Calculated properties

Compound & System & Method & Remark & Magnetization integrated over the atomic spheres of the Ga at 77.22 fs [μB] & Magnetization integrated over the atomic spheres of the Ga at 94.13 fs [μB] & Magnetization integrated over the atomic spheres of the Ga at 109.13 fs [μB] & Magnetization integrated over the atomic spheres of the Ga at 130.13 fs [μB] \\
\hline
amorphous InGaZnO₄ (bare surface) & recoil ejection of Ga from the surface, kick along the outward normal to the Ga atom, which has 4 Ga-O bonds to the surface and lies 1.28 Å below the highest atom, 1.16 nm² cell at 0 K, one trajectory after a recoil of 14.85 eV & r2SCAN molecular dynamics & a learned potential made the glass & 0.01 & 0.00 & 0.00 & 0.07 \\